{"compound": "TiWO₅(100) surface", "space_group": "#31", "system": "d_slab = 3.8 Å", "method": "revPBE", "theoretical energy gap [eV]": 2.66}
{"compound": "TaNb", "space_group": "#221", "method": "LDA", "electronic density of states near the Fermi level (within about 0.2 eV) [states/eV per atom]": 1.451, "mean Fermi speed [10⁵ m/s]": 5.434}